Calculated properties

Crystal  Symmetry  System  Theory  Remark  Result
the reaction Ru(CH3)Cp(CO)2* → RuCp(CO)2* + CH3* on Ru(0001) precovered with 1.9 (Cp) per nm²  -  1.59 nm² cell  harmonic transition-state theory on r²SCAN+rVV10//rev-vdW-DF2  the same calculation in rev-vdW-DF2 missed its lab check on clean surfaces' barriers; may be too fast, as any rise to the separated fragments isn't counted  log10 of the forward rate constant in s⁻¹ at 200 °C 7.0; log10 of the forward rate constant in s⁻¹ at 300 °C 8.0; log10 of the forward rate constant in s⁻¹ at 400 °C 8.8; log10 of the reactive sticking probability at 300 °C, assuming no blocking by the layer 0.0
NH3* on Ir(111) bearing 2.5 pre-adsorbed N,N′-dimethylacetamidinate (Me-amd) ligands per nm²  -  1.61 nm² cell, Me-amd: N,N'-dimethylacetamidinate  rev-vdW-DF2  this method missed its lab check on clean surfaces  binding energy to the surface (negative if bound) -0.82 eV
NH2/NH-terminated β-Si3N4(0001) with 6.0 NH2 nm⁻² and 6.0 NH nm⁻²  -  intact adsorbed Zr(NEtMe)4, adsorption density 0.67 nm⁻²  r²SCAN on r²SCAN+rVV10 geometries  -  adsorbate-induced VL shift vs. the surface before adsorption -0.08 eV
amorphous In-Ga-O with In:Ga = 1:2  -  O atom (of a hydroxyl; neighbours Ga at 2.03 Å (which has 5 O), Ga at 2.03 Å (5 O), In at 2.15 Å (6 O); H at 0.971 Å; 0.97 Å from the defect) at an O vacancy holding two H (charge +2; as one H on metal and a hydroxyl; the missing O was bonded to 2 In and 1 Ga; nearest metals Ga at 1.9 Å, In at 2.7 Å, Ga at 3.0 Å, Ga at 3.2 Å and In at 3.4 Å)  r²SCAN ΔSCF  a learned potential made the glass; without the cell's charged background, about 0.2 eV higher per unit of positive charge  O 1s core-level shift (CLS) from the mean O binding energy in the pristine film 1.59 eV
otherwise hydrogen-terminated Si(110) surface  -  band of the symmetric Ga-C stretch of CH3 bonded to Ga (one mode per cell) at the reacting site after the step Ga(CH3)3(g) → Ga(CH3)2* + CH3* (at two bonded surface atoms (bare Si and bare Si)), 1.3 nm² supercell  r²SCAN+rVV10  the product may have lower forms  wave number (harmonic) 537 cm⁻¹; harmonic band position after H → D exchange 488 cm⁻¹
corundum (Al2O3)  -  Y_Al-V_O complex, total spin moment of 1 μB in the -1 charge state and 0 μB in the -2 charge state  DFT-HSE06  the spin is unsure; such values missed their lab check  FWHM at 0 K of the luminescence from hole capture by a centre of charge -2 0.69 eV
single Co adatom on Cu(100) with Zn in a quarter of its top layer  -  -  transition-state theory on RPBE with r²SCAN+rVV10's prefactor  not checked against measurements; the added element's arrangement is assumed; the prefactor is assumed, and may be tenfold off  atomic exchange rate per path, adatom with surface atom, at 25 °C 220 s⁻¹; atomic exchange rate per path, adatom with surface atom, at 100 °C 25000 s⁻¹; atomic exchange rate per path, adatom with surface atom, at 250 °C 5.5e+06 s⁻¹; atomic exchange rate per path, adatom with surface atom, at 400 °C 1.1e+08 s⁻¹
splitting of surface-bound Si3H8 into adsorbed SiH3SiH2SiH2 and one hydrogen adatom on the silicon-terminated (10-12) face of TaSi2 precovered with 6.5 iodine atoms per square nanometer  -  1.53 nm² surface supercell  RPBE//rev-vdW-DF2  not checked against measurements; the surface itself rearranges; an adsorbed state may be short-lived; it may split as it lands; the search may have missed a lower arrangement of the layer  reaction energy relative to isolated adsorbed species, without coadsorbate interactions 1.91 eV
amorphous SiO2 with 4.1 OH per nm²  -  band of the antisymmetric Si-O stretch of OH bonded to Si (mixed with the Si-O stretch of O bonded to Hf and Si; 2 modes per cell) at the reacting site before the step O-H* + (O)2Hf(NEtMe)2* → (O)3Hf(NEtMe)* + HNEtMe (earlier: Hf(NEtMe)4 binds at O-H and loses NEtMe as HNEtMe, then the grafted group loses NEtMe as HNEtMe to another O-H), 1.5 nm² cell  r²SCAN+rVV10  one small patch, and a learned potential made the glass  avg. bond length (stretching bonds) 1.607 Å; Cartesian harmonic force constant k coupling the two atoms along their bond 29.7 eV/Å²; contribution of the assigned motion to the band 32 %
short-circuited V(111)/ZrO2(111)/V(111) capacitor with the film in the ferroelectric Pca2_1 phase  -  film thickness 6 cation planes, bcc V matched to the film, single-domain model with abrupt interfaces, polarization counted from cubic fluorite, first plane at the interface that P points away from  r²SCAN+rVV10  not checked against measurements; an electrode reconstructed  mean cation Bader charge q_Bader in cation plane 1 2.49 e; mean cation Bader charge q_Bader in cation plane 2 2.68 e; mean cation Bader charge q_Bader in cation plane 3 2.68 e; mean cation Bader charge q_Bader in cation plane 4 2.68 e; mean cation Bader charge q_Bader in cation plane 5 2.68 e; mean cation Bader charge q_Bader in cation plane 6 2.38 e
luzonite-type AlAs4Ga3  -  Pb_Ga defect, ordered phase of the alloy  DD-RSH-CAM  spin-orbit coupling matters here, and is left out; this method missed its lab check  donor level (0/+1) above Ev 1.43 eV; donor level (0/+1) below Ec 0.46 eV; acceptor level (−1/0) above Ev 1.71 eV; acceptor level (−1/0) below Ec 0.18 eV
4H-SiC  P63mc  Ti on Si's site next to interstitial H, on the quasi-cubic site of Si, net spin 0 μB at charge +1 and 1 μB at charge 0  DD-r²SCAN  one charge is never the lowest (negative U)  mass-weighted atomic displacement between the relaxed +1 and 0 charge states 2.99 amu^½ Å; largest atomic displacement between the +1 and 0 charge states 0.68 Å